{"formula": "monoclinic HfO2", "sg": "P21/c", "case": "In on Hf's site next to Mg on Hf's site", "xc": "HSE06", "remark": "the host may rearrange around In_Hf–Mg_Hf(+2); shallow levels aren't counted", "q_max (most positive stable charge) [e]": 2}
{"formula": "indium gallium zinc oxide", "sg": "P2/m", "case": "substitutional lithium impurity at the zinc site neighboring a vacant gallium site, an ordered alloy", "xc": "HSE06", "remark": "the host may rearrange around Li_Zn–v_Ga(+2); Li_Zn–v_Ga can rearrange into a lower defect; shallow levels aren't counted", "q_max (most positive stable charge) [e]": 2}